{"compound": "BeAg2SnS4", "space_group": "I-42m", "method": "HSE06 hybrid DFT", "heat of formation [eV/atom]": -0.5}